{"formula": "MoIrPd", "sg": "P2/m, #10", "xc": "r²SCAN", "formation energy with respect to competing phases [meV atom⁻¹]": 35, "cohesive energy per atom [eV/atom]": 5.83, "electronic DOS g(E_F) [per eV per atom]": 0.79}
{"formula": "Pb2GaF7", "sg": "P-1", "xc": "r²SCAN", "formation energy with respect to competing phases [meV atom⁻¹]": 12}